Calculated properties

Calculations on ZnTeF6 (R-3, No. 148) with HSE06 yield a calculated band gap of 4.90 eV.

Calculations on AgFr2AsBr6 (Fm-3m, No. 225) with HSE06 yield a calculated band gap of 1.42 eV.

With HSE06, we obtain for Pb2O3 (lead sesquioxide) (R-3c, No. 167) a calculated band gap of 1.33 eV.

With r²SCAN+rVV10, we obtain for SrLiCsI4 (P21/m, No. 11) a calculated band gap of 4.16 eV.

With GW (G₀W₀@r²SCAN), we obtain for Zn2SiO4-III (Pnma) a calculated band gap of 5.81 eV. When Zn2SiO4 (willemite, R-3) is measured, the band gap is 5.4 eV.

Calculations on BiPb2CsBr8 (P2/m, No. 10) with HSE06 yield a calculated band gap of 2.90 eV.

Calculations on CdInF5 (C2/c) with HSE06 yield a calculated band gap of 5.40 eV.

Calculations on Ga6AgMg (Cmmm, No. 65) with r²SCAN yield a calculated band gap of 0.00 eV.

Calculations on ErSm2K3Te6 (C2/m, No. 12) with HSE06 (remark: 4f levels left out) yield a calculated band gap of 1.88 eV.

Calculations on ErCoC6N6 (P63/mmc, No. 194) with HSE06 (remark: 4f levels left out) yield a calculated band gap of 6.14 eV.

Calculations on DyH2I (R-3m, No. 166) with HSE06 (remark: 4f levels left out) yield a calculated band gap of 2.27 eV.

With HSE06, we obtain for Cu4SrS3 (Cmcm, No. 63) a calculated band gap of 0.89 eV.

With HSE06, we obtain for MoTa2Se6 (C2/m, No. 12) a calculated band gap of 0.00 eV.

With HSE06, we obtain for NpInPb2Cl8 (P2/m, No. 10) a calculated band gap of 2.99 eV.

With HSE06, we obtain for AgSrAs (P-62m, No. 189) a calculated band gap of 0.00 eV.

Calculations on RuLa7Br12 (R-3, No. 148) with HSE06 yield a calculated band gap of 0.45 eV.

With HSE06, we obtain for DyAuPb (F-43m) (remark: 4f levels left out) a calculated band gap of 0.00 eV.

Calculations on PtPd4Ti (C2/m, No. 12) with r²SCAN yield a calculated band gap of 0.00 eV.

With HSE06, we obtain for CaZrO3 (calcium zirconium oxide) (P4mm, No. 99) a calculated band gap of 5.06 eV.

With HSE06, we obtain for Pu2PaCs3Te6 (C2/m, No. 12) a calculated band gap of 0.39 eV.

With HSE06, we obtain for Co2BiCsBr8 (R-3, No. 148) a calculated band gap of 3.41 eV.

Calculations on SrPtB2O6 (R-3, No. 148) with HSE06 yield a calculated band gap of 4.05 eV.

With HSE06, we obtain for Cd3Rb2Cl8 (C2/m, No. 12) a calculated band gap of 5.05 eV.

Calculations on Rb2TeOF4 (Cmcm, No. 63) with HSE06 yield a calculated band gap of 6.57 eV.

Calculations on Mn3OF8 (Cc, No. 9) with HSE06 yield a calculated band gap of 2.44 eV.

Calculations on Tl2PbUSe4 (P2/m) with HSE06 yield a calculated band gap of 1.40 eV.

Calculations on Ga2Mg3 (P4/mbm, No. 127) with r²SCAN yield a calculated band gap of 0.00 eV.

Calculations on SnMnCu2Te3S (Cm, No. 8) with HSE06 yield a calculated band gap of 0.87 eV.

With HSE06, we obtain for CmCO (C2/m, No. 12) a calculated band gap of 3.67 eV.

Calculations on In3AgY (I4mm, No. 107) with r²SCAN yield a calculated band gap of 0.00 eV.

With HSE06, we obtain for AlTeS3 (P21/c) a calculated band gap of 0.76 eV.

With HSE06, we obtain for RbFr4Br4 (I4/m, No. 87) a calculated band gap of 0.00 eV.